Calculated properties

r2SCAN predicts that CsSr$_{2}$LaNi$_{8}$P$_{8}$ (space group P4/nmm, #129) has a shear elastic modulus of 40 GPa and a modulus of elasticity in tension of 101 GPa.

r2SCAN gives the (10-12) surface of Sc2SeS (space group P-6m2) a surface energy of 1.01 J m⁻².

r2SCAN gives Zr$_{2}$NiAs$_{2}$ (space group P6$_{3}$/mmc, #194) a density of 7.42 g/cm3, an energy above the convex hull of competing phases of -34 meV per atom, a cohesive energy of 5.49 eV/atom and a D(E$_{F}$) of 0.16 per eV per atom.

r2SCAN gives CoMn$_{3}$N$_{4}$ (space group Cmmm, #65) a total magnetic moment per atom of 0.00 μB per atom.

Boltzmann equation in r2SCAN gives Be3CoS4 (space group P-43m) (temperature: 300) a r2SCAN BTE mode-averaged phonon linewidth normalized by frequency at 300 K of 0.39 % and a coherence fraction κ$_{C}$/(κ$_{P}$ + κ$_{C}$) at 300 K from r2SCAN BTE calculations of 0.49 %.

HSE06 predicts that LaMoO$_{3}$ (space group Pnma, #62) (temperature: 300) has a 4ph share of the total scattering rate of heat-carrying phonons at 300 K (HSE06 phonon BTE) of 6.0 % and a mean free path above which phonons carry half of the heat at 300 K (Boltzmann transport, HSE06) of 41.1 nm.

r2SCAN predicts that ScNb3O6 (space group P-62m) has an enthalpy of formation of -2.93 eV/atom.

PBEsol predicts that a (31$\bar{1}$)-oriented surface of Nb$_{2}$Tc$_{2}$C$_{3}$ (space group C2/m, #12) has a WF of 4.28 eV.

Meep, on r2SCAN with the gap of HSE06 predicts that MgTaVRh$_{3}$Sb$_{3}$ (space group Cm, #8) (gap: HSE06, wavelength: 365, period: 100, width: 30, height: 150) has a wire-grid extinction ratio (ER) at λ = 365 nm of 53.6 dB and a wire-grid polarizer transmittance at 365 nm of 59 %.

HSE06 gives HfSn$_{2}$S$_{4}$ (space group Pnma, #62) (carriers: electrons) a min[E$_{CB2}$(k) − E$_{CB1}$(k)] for k near the CBM (HSE06, up to 5 eV) of 0.00 eV.

DD-RSH-CAM with spin-orbit coupling gives In4SeS3 (space group Pm) a calculated energy by which the lowest direct gap exceeds the band gap with the DD-RSH-CAM functional of 0.59 eV.

HSE06 with spin-orbit coupling where it matters, over all directions predicts that BeSnP$_{2}$ (space group Pna2$_{1}$, #33) has a m$_{e}$* of 0.45 mₑ.

r2SCAN+rVV10 predicts that BiRhSe (space group Pbca, #61) has a shear elastic modulus of 59 GPa and a modulus of elasticity in tension of 152 GPa.

vdW-DF-cx predicts that Nb$_{2}$NiSe$_{6}$ (space group P$\bar{3}$m1, #164) has a calculated E$_{gap}$ of 0.00 eV.

r2SCAN gives ScNiAs (space group F$\bar{4}$3m, #216) a density of 6.10 g/cm3, an energy above the convex hull of competing phases of 7 meV per atom and a cohesive energy of 4.93 eV/atom.

r2SCAN predicts that CsGaSb4 (space group Pnma) has a shear elastic modulus of 16 GPa and a modulus of elasticity in tension of 39 GPa.

rev-vdW-DF2 predicts that ordered Ag$_{4}$Br$_{0.5}$Cl$_{0.5}$ (space group Amm2, #38) has an enthalpy of formation of -0.12 eV/atom.

r2SCAN+U predicts that IrV$_{3}$O$_{8}$ (space group Pmmm, #47) has a density of 6.49 g/cm3, an energy above the convex hull of competing phases of 34 meV per atom and a D(E$_{F}$) of 0.27 per eV per atom.

r2SCAN+rVV10 gives BeBr2 (space group P42/nmc) a bulk modulus of 24 GPa.

r2SCAN+rVV10 gives NaInTe2 (space group I-42d) a total magnetic moment per atom of 0.00 μB per atom.

linear response in r2SCAN predicts that Sc$_{8}$O$_{5}$N (space group P4/mmm, #123) (spin-orbit: if heavy) has a r2SCAN electron-phonon coupling constant λ including any spin-orbit correction of 0.71.

r2SCAN predicts that RhBe2 (space group I4/mmm) has a bulk modulus of 187 GPa.

r2SCAN predicts that Sc4Ti2C5 (space group C2/m) has a total magnetic moment per atom of 0.00 μB per atom.

HSE06+D3 gives ZrF$_{2}$ (space group P6$_{3}$/mmc, #194) a calculated direct gap E$_{g}$^dir of 3.01 eV, a density of 5.37 g/cm3 and an energy above the convex hull of competing phases of 286 meV per atom.